Simulation summary

Mo((CH3)3CN)2(N(CH3)2)2 adsorbed on Mo(321) precovered with 1.8 (CH3)3CN per nm², slab area 1.67 × 10⁻¹⁴ cm² per cell by rev-vdW-DF2 (remark: this method missed its lab check on clean surfaces; it may split as it lands) -> adsorption energy (negative if bound) -3.65 eV
WCl$_5$ adsorbed on amorphous HfO$_2$ with 6.7 F per nm², coverage 0.84 × 10¹⁴ cm⁻², molecular state by RPBE-D3//r2SCAN+rVV10 (remark: not checked against measurements; one small patch, and a learned potential made the glass; the surface is metastable, as it has a lower form; a bond of the surface opens) -> adsorption energy (negative if bound) -1.22 eV
SiCl$_4$* on iPr-amd-precovered Si-terminated CoSi$_2$(111) (1.3 iPr-amd per nm²), 1.49 nm² cell, iPr-amd: N,N'-diisopropylacetamidinate by rev-vdW-DF2 (remark: this method missed its lab check on clean surfaces) -> adsorption energy (negative if bound) -0.46 eV
C$_2$H$_5$-precovered Ru(0001) (4.9 C$_2$H$_5$ per nm²) with adsorbed HCOOH, slab area 1.02 × 10⁻¹⁴ cm² per cell by r2SCAN+rVV10//rev-vdW-DF2 (remark: the same calculation in rev-vdW-DF2 missed its lab check on clean surfaces; the layer has a lower arrangement that the search missed; the search may have missed a lower arrangement of the layer) -> adsorption energy (negative if bound) -0.89 eV, change in adsorption energy from the clean surface (positive if weaker) 0.13 eV
CH$_2$CHCHCH$_2$ on Rh(100) by optB88-vdW//rev-vdW-DF2 (remark: the same calculation in rev-vdW-DF2 missed its lab check) -> adsorption energy (negative if bound) -2.64 eV, formation energy (against CH4(g) and H2(g)) 2.06 eV
CH$_4$ on GaN(10$\bar{1}$0) with full NH$_2$ coverage of the top Ga atoms and full H coverage of the top N atoms (one per atom), coverage 1.01 × 10¹⁴ cm⁻², molecular state by HSE06-D3//r2SCAN+rVV10 (remark: not checked against measurements) -> adsorption energy (negative if bound) -0.18 eV